| crystal | case | method | remark | result |
|---|---|---|---|---|
| Si (elemental silicon) | B_Si-S_Si, charge 0, C3v symmetry, local vibrational mode: the only one, 2-fold degenerate | HSE06 at r2SCAN's lattice | - | ω_harm (64-site cell, 1 k-point) 722 cm⁻¹ |
| (0001)-oriented β-Si3N4 with 6.0 NH2 and 6.0 NH surface species per nm² | band of the symmetric C-H stretch of CH3 bonded to Si (2 modes per cell) at the reacting site after the step N-H* + SiMe3Cl → N-SiMe2Cl* + CH4, 1.5 nm² per periodic cell | r2SCAN+rVV10 | such values missed their lab check in r2SCAN+rVV10; the product may have lower forms | intensity-weighted band center in the harmonic approximation 3015 cm⁻¹; Morse estimate of the anharmonic vibrational wave number 2888 cm⁻¹; harmonic frequency of the deuterated isotopologue (D replacing H) 2166 cm⁻¹ |
| a-SiO2 with 4.1 surface OH sites per nm² | band of the rock of CH2 bonded to C and Si (mixed with the rock of CH2 bonded to two C; the lower in wavenumber of 2 such; one mode per cell) at the reacting site after the step O-H* + Si(nPr)(OMe)3 → O-Si(nPr)(OMe)2* + MeOH, 1.5 nm² per periodic cell | PBEsol | such values missed their lab check in r2SCAN+rVV10; one small patch, and a learned potential made the glass; the product may have lower forms; less sure, as it couples to atoms that were held | harmonic frequency ω 655 cm⁻¹ |